{"compound": "CaMgCu", "space_group": "P4/nmm", "system": "(100) surface plane, 12.7-Å-thick slab", "method": "HSE06", "remark": "doubtful: it includes the strain energy of another functional's geometry", "surface energy [J/m²]": 0.74}
{"compound": "SrGeOSe2", "space_group": "P212121", "system": "(100) surface plane, 4.6-Å-thick slab", "method": "r2SCAN+rVV10", "electron affinity [eV]": 2.97}
{"compound": "Ba2ZnSi3", "space_group": "Fmmm", "system": "neutral V_{Si} defect (site 2 of 2), calculated in a cell of 24 atoms", "method": "r2SCAN", "density of states within about 0.4 eV of the Fermi level [states/eV per atom]": 0.436}
{"compound": "SrScHfPt2", "system": "(100)-oriented slab, ca. 9 Å thick", "method": "r2SCAN", "work function [eV]": 3.45}
{"compound": "BeTl2SiTe4", "system": "(100) film, about 8 Å thick (on the ordered crystal's own axes), with S for the outermost Te", "method": "HISS", "ionization energy [eV]": 6.54}
{"compound": "CoNiCu", "space_group": "P4/nmm", "system": "(100) surface, 3.7 Å film", "method": "LDA", "density of states within about 0.2 eV of the Fermi level [states/eV per atom]": 1.020, "spin polarisation near the Fermi level [%]": -68.06, "largest spin moment on one atom [μB]": 1.863}
{"compound": "Ni3Ge", "space_group": "P63/mmc", "system": "neutral V_{Ni} defect, calculated in a cell of 24 atoms", "method": "HSE06", "density of states within about 0.4 eV of the Fermi level [states/eV per atom]": 0.416}
{"compound": "Zr6Bi2As", "space_group": "P31m", "system": "Sb_{Bi} defect, substitution level 1/6", "method": "HISS", "density of states within about 0.4 eV of the Fermi level [states/eV per atom]": 0.559}
{"compound": "SnS2", "space_group": "I41/amd", "system": "Ge_{S} defect, substitution level 1/16", "method": "MACE-MPA-0 (machine-learned potential)", "substitution energy [eV]": 2.06}
{"compound": "CaAu2AgZn2", "space_group": "P-3m1", "system": "(10-10) surface, 7.7 Å film", "method": "HSE12s", "work function [eV]": 4.30}
{"compound": "PtPdNi3", "space_group": "C2/m", "system": "neutral V_{Ni} defect (next to 7 Ni, 2 Pd and 3 Pt), 30-atom cell, chemical potentials of the pure elements", "method": "r2SCAN+rVV10", "remark": "doubtful: it includes the strain energy of another functional's geometry", "formation energy [eV]": 1.55}
{"compound": "Mg5CuO6", "space_group": "C2/m", "method": "r2SCAN", "calculated widest gap near the Fermi level [eV]": 2.480, "calculated gap between filled and empty levels [eV]": 0.829}